Computed values

[CHGNet 0.3.0 (machine-learned potential)] GaVO4 (Cmcm): B0 = 69 GPa
[PET-MAD-S 1.6 (machine-learned potential)] Hf1 Nb1 Pt14 (Cmmm): B0 = 219 GPa
[GGA-PBEsol] F6 Hg1 Pb2 (Immm): B0 = 81 GPa
[HISS] Ag1 Cl2 F4 Fr1 Sn1 (C2): B0 = 15 GPa
[GGA-PBEsol] Au8 Hf1 In4 Zr7 (Amm2): B0 = 141 GPa
[PET-OMAD-S (machine-learned potential)] Ga1 Pd2 Y2 (P4/mbm): B0 = 91 GPa
[GGA-PBEsol] Nb1 Ti1 V1 (P4/nmm): B0 = 152 GPa
[MACE-MPA-0 (machine-learned potential)] Ge1 Hf2 Si1 V2 (Cmcm): B0 = 145 GPa
[GGA-PBEsol] Al4 Co3 Pt1 (R3): B0 = 176 GPa
[GGA-PBEsol] Pb1 S1 Se2 Sn2 (Fmmm): B0 = 56 GPa
[GGA-PBEsol] O2 Rb1 Sc1 (I-42d): B0 = 49 GPa
[r²SCAN] Cu4 Si4 Y1 Zr1 (P4/mmm): B0 = 139 GPa
[GGA-PBEsol] Bi1 Mg2 N1 (R-3m): B0 = 75 GPa
[GGA-PBEsol] Bi2 Hf1 Sb1 (Cmc2_1): B0 = 75 GPa
[PET-OMAD-S (machine-learned potential)] Al11InSb12 (Cm) (remark: doubtful: it relaxed to a cell whose proportions differ from the given one's by over 8%): B0 = 56 GPa
[GGA-PBEsol] Ag2 Al1 Ga1 S4 (I-4): B0 = 74 GPa
[PET-MAD-S 1.6 (machine-learned potential)] Hf3 V2 W4 (Immm): B0 = 155 GPa
[HSE] Ag2 Cu1 Fr3 Sb2 (C2/m): B0 = 15 GPa
[PET-OMat-S (machine-learned potential)] Ir2 Ta1 Zr5 (P-4m2): B0 = 150 GPa
[GGA-PBEsol] Ba1 Bi1 La1 (I4/mmm): B0 = 33 GPa
[rVV10] Pt4 S5 Se5 Zr1 (Cm): B0 = 44 GPa
[PET-OMat-S (machine-learned potential)] In3 Ni1 Pd1 (P-3m1): B0 = 88 GPa
[PET-MAD-S 1.6 (machine-learned potential)] Pd1 Rh2 Zn3 (P4/mmm): B0 = 157 GPa
[PET-OMat-S (machine-learned potential)] As1 H1 Li2 Sr1 (Cmcm): B0 = 37 GPa
[PET-OMat-S (machine-learned potential)] Ga2 Hg1 V2 Zn3 (Fmmm): B0 = 107 GPa
[GGA-PBEsol] TaNbPd4 (Cmmm) (remark: doubtful: it relaxed to a cell whose proportions differ from the given one's by over 8%): B0 = 225 GPa
[rVV10] Cl6 Cu2 Sn1 (R3): B0 = 21 GPa
[GGA-PBEsol] ZnCoTe2O6 (P21/c): B0 = 112 GPa
[GGA-PBEsol] Cu6 Mn1 Pt2 (C2/m) (remark: not the ground state): B0 = 185 GPa
[Stillinger-Weber (force field)] S1 Se2 Zn3 (I-4m2): B0 = 76 GPa
[rigid-ion Morse (force field)] LiNbO3-type ZnTiO3: B0 = 203 GPa
[PET-OMat-S (machine-learned potential)] Al3 In4 P5 Sb2 (Cm): B0 = 57 GPa